MgAg₂SnS₄ (I4̄, tetragonal) by DFT-HSE06 → theoretical band gap 1.97 eV
Ru2IrNi2Al5 (P4mm), +3% uniaxial strain along [100] by r²SCAN-L → theoretical band gap 0.00 eV
Rb₂MnI₄ (I4/mmm, tetragonal) by M06-SX → theoretical band gap 4.01 eV
ZnSc₂O (R3m, rhombohedral), same cell size and shape as MgSc₂O by DFT-HSE06 → theoretical band gap 0.00 eV
Zr₃Rh₂AuAl₃ (P6̄2m, hexagonal) by DFT-PBEsol → theoretical band gap 0.00 eV
Mg₂Pb₂SnS₅ (R3m, rhombohedral), pressure: 1 GPa by DFT-HSE06 → theoretical band gap 0.70 eV
F (P6₃/m, hexagonal) by evGW@r²SCAN → theoretical band gap 14.21 eV
NaHS (P21/m) by DFT-HSE06 → theoretical band gap 4.41 eV